DFT results

We ran RPBE on rescaled rev-vdW-DF2 geometries on a substitutional Zr impurity at a lattice site 3.0 Å beneath the (100) surface of Mo (remark: the same calculation in rev-vdW-DF2 missed its lab check on pure metals) and found that its substitution energy of Zr for Mo relative to bulk Zr and bulk Mo is -0.16 eV and its segregation energy relative to the equivalent site 4.6 Å below the surface (negative if this site is favored) is -0.38 eV.
We ran r²SCAN on a pair of substitutional Co and P atoms on the Cu sublattice of Cu (Fm-3m, cubic) (108-site supercell) and found that its pair separation r(Co–P) for the most stable structure identified is 4.38 Å.